| Crystal | System | Theory | Remark | Ground-state Bader charge of Hf [e] | Bader atomic charge q(Hf) in the core-hole final state, hole charge counted [e] | Spread of the Hf 4f7/2 initial-state shifts across like atoms (highest minus lowest) [eV] |
|---|---|---|---|---|---|---|
| hydroxylated monoclinic HfO2(-111), with 2.3 terminal OH and 2.3 bridging OH per nm² | surface Hf atom (bonded to 6 O, and to O of the adsorbate; 1.6 Å below the adsorbate-free surface's top heavy atom; one of 3 alike) beside intact adsorbed Mo(CO)6, coverage 0.76 per nm² | r²SCAN on r²SCAN+rVV10 geometries | a bond of the surface opens | 2.66 | 2.78 | 0.15 |